Calculated properties

1. NaAlMo2O8 in C2/c: DFT (r2SCAN) average Bader volume per Na atom 8.9 Å³, average Bader volume per Al atom 3.2 Å³, average Bader volume per Mo atom 10.9 Å³, average Bader volume per O atom 16.6 Å³
2. rhombohedral Hf-Ni-Zn compound Hf2Ni3Zn2 in R-3m: DFT (r2SCAN) Hf 5d electron count per atom (filled states) 3.4, barycentre of the filled part of the Hf 5d band referenced to the Fermi energy -2.84 eV, Ni 3d electron count per atom (filled states) 8.9, barycentre of the filled part of the Ni 3d band referenced to the Fermi energy -2.44 eV, Zn 3d electron count per atom (filled states) 9.9, barycentre of the filled part of the Zn 3d band referenced to the Fermi energy -7.52 eV
3. hexagonal lanthanum tin oxide La5Sn3O in P63/mcm: DFT (r2SCAN) formation enthalpy -1.39 eV/atom
4. tetragonal La-Pd-Bi compound LaPd9Bi2 in P4/mmm: DFT (r2SCAN) L* (CIELAB colour) 81, CIELAB a* (+ red, − green) 0.00, b* value 3, C* (CIELAB color) 3
5. In3Sn2Bi2 in Immm: r2SCAN+rVV10 real part of the dielectric constant at a wavelength of 633 nm -23, ε2 at 633 nm 25
6. tetragonal yttrium titanium germanide YTiGe in P4/nmm: DFT (r2SCAN) formation enthalpy -0.81 eV/atom
7. monoclinic thallium indium uranium bromide TlIn2UBr8 in P2/m: r2SCAN+rVV10 magnitude of ms(U) with SOC 1.84 Bohr magnetons, total spin magnetic moment with spin-orbit coupling 1.81 μB per formula unit
8. rhombohedral ordered BiSb0.5As0.5 in R-3m: r2SCAN+rVV10 average Bader volume per Bi atom 28.1 Å³, average Bader volume per Sb atom 32.5 Å³, average Bader volume per As atom 27.2 Å³
9. tetragonal Mg-In-Al compound Mg9In2Al in P4/mmm: DFT (r2SCAN) In 5s projected DOS at the Fermi level (states/eV per In atom) 0.056, In 5p projected DOS at the Fermi level (states/eV per In atom) 0.60, Al 3p projected DOS at the Fermi level (states/eV per Al atom) 0.61
10. triclinic barium lanthanum fluoride Ba4La3F17 in P1: r2SCAN + SOC depth of the split-off band below the valence-band maximum 0.051 eV, magnitude of the valence-band spin splitting 0.00 meV, conduction band spin-splitting energy 3 meV
11. orthorhombic samarium ruthenium germanide SmRuGe in Pnma, 99Ru Mössbauer parameters: DFT (r2SCAN) chemical isomer shift of Ru relative to ruthenium metal -0.39 mm/s, quadrupole coupling eQV_zz at the Ru site 0.62 mm/s, Vzz(Ru) 7.95 ×10²¹ V/m², (Vxx − Vyy)/Vzz at the Ru site 0.19
12. Ca4Mg3Ga in P4/mmm: DFT (r2SCAN) ε2 at 3 eV excluding the intraband (Drude) term 6.0, ε2 at 5 eV excluding the intraband (Drude) term 2.2